When SnCdNa2Br6 (#146) is calculated with r2SCAN+rVV10, the energy above hull (E_hull) is 39 meV atom⁻¹, the E_coh is 2.84 eV atom⁻¹, the density is 4.19 g/cc and the ΔHf (incl. SOC) is -1.239 eV atom⁻¹.

We ran r2SCAN+rVV10 on As2Cl4F6 (#85) and found that its electron eff. mass (ab plane) is 2.3 m_0 and its me*[001] is 43 m_0.

When Ag3GeF9 (#15) is calculated with r2SCAN shifted to the HSE06 gap, the index of refraction at 589 nm for light polarized 30° from the c-axis is 0.62, the refractive index along the b axis at 589 nm is 1.39 and the index of refraction at 589 nm along a principal axis tilted 39° from a is 1.95.

When SnCa3S4 (#123) is calculated with r2SCAN, the average Bader charge of Ca is 1.52 e, the average Bader charge of Sn is 1.05 e and the average Bader charge of S is -1.41 e.

When Cr3Sc2Si4 (#14) is calculated with r2SCAN, the shortest Cr–Si distance is 2.38 Å and the shortest Sc–Si distance is 2.66 Å.

We ran r2SCAN+U on FeSr2F6 (#14) and found that its shear modulus is 21.5 GPa, its Young's modulus of elasticity is 55.6 GPa, its Poisson's ratio ν is 0.29, its density is 4.24 g/cc, its modulus of hydrostatic compression is 39.2 GPa and its A^U is 1.2.

We ran r2SCAN on Co4Y3Ge4 (#217) and found that its Y 4d partial density of states at the Fermi level per eV per Y atom is 0.42, its Co 3d partial density of states at the Fermi level per eV per Co atom is 0.47, its Ge 4s partial density of states at the Fermi level per eV per Ge atom is 0.015 and its Ge 4p partial density of states at the Fermi level per eV per Ge atom is 0.18.

We ran r2SCAN+U on Np2TlBr8 (#2) and found that its average Bader charge of Tl is 0.77 e, its average Bader charge of Np is 2.12 e and its average Bader charge of Br is -0.63 e.

We ran r2SCAN+U on Bi2V3P6O24 (#1) and found that its shear modulus is 34.9 GPa, its Young's modulus of elasticity is 89.5 GPa, its Poisson's ratio ν is 0.28, its density is 4.14 g/cc, its modulus of hydrostatic compression is 67.7 GPa and its A^U is 0.68.

We ran r2SCAN on In2MgF4 (#139) and found that its shortest Mg–F distance is 1.97 Å and its shortest In–F distance is 2.79 Å.

When RhCoIO6 (#163) is calculated with HSE06, the calculated VBM–CBM gap is 2.52 eV.

When BiY2K3O6 (#12) is calculated with r2SCAN, the average electron effective mass is 4.40 m_0.